First-principles data

Q: What does HSE06 give for a Ge vacancy near the interface in a HfO$_2$/SiO$_2$/Si$_{0.5}$Ge$_{0.5}$(001) stack, Si$_{0.5}$Ge$_{0.5}$ strained to Si (IF 1, upper (001) Si$_{0.5}$Ge$_{0.5}$ face against SiO$_2$, depth 1.7 Å in Si$_{0.5}$Ge$_{0.5}$, NN: 4 Si) (remark: one site in one model; one charge is only metastable; the defect moves or rebonds away from this site; includes a wider rearrangement of the stack; not converged with the cell's size; this method missed its lab check)?
A: The ε(+1/0) − E$_{VBM}$, Si$_{0.5}$Ge$_{0.5}$ is -0.47 eV, the (+1/0) charge transition level below the CBM of Si$_{0.5}$Ge$_{0.5}$ is 1.21 eV, the +1/0 trap level above the valence band edge of amorphous SiO$_2$ is 4.02 eV, the E$_c$ − E(+1/0), amorphous SiO$_2$ is 3.45 eV, the +1/0 trap level above the valence band edge of amorphous HfO$_2$ is 3.24 eV and the E$_c$ − E(+1/0), amorphous HfO$_2$ is 2.31 eV.

Q: What does TASK give for a Ge dangling bond (backed by two Si and one Ge) with N in place of the Ge near the interface of SiO2 on relaxed Si0.5Ge0.5(001) (at a depth of 0.9 Å in the Si$_{0.5}$Ge$_{0.5}$ from interface 1) (remark: one site in one model; a metastable level in HSE06; the same calculation in HSE06 missed its lab check)?
A: The ε(0/-1) − E$_{VBM}$, Si$_{0.5}$Ge$_{0.5}$ is 0.82 eV and the ε(-1/-2) − E$_{VBM}$, Si$_{0.5}$Ge$_{0.5}$ is 0.89 eV.